Q: What does r²SCAN with HSE06 band edges give for F in an interstitial position in ordered inverse spinel dizinc stannate (P4₁22) (remark: a lower state may be missing; such peaks were too low in GaN)?
A: The emission peak energy for radiative electron capture in charge state 0 is 1.43 eV.